{"formula": "fluorinated wurtzite ZnO(10-10) with 11.9 F per nm²", "case": "surface Zn atom (bonded to 3 O and 2 F; 1.4 Å below the adsorbate-free surface's top heavy atom) beside intact adsorbed aniline, surface coverage 0.75 nm⁻²", "xc": "PBEsol ΔSCF on r2SCAN+rVV10 geometries", "remark": "its lab check passed, but had no case like this; the surface is metastable, as it has a lower form; a bond of the surface opens", "binding energy offset of the zinc 2p3/2 photoemission peak from the substrate's own peak [eV]": 0.10}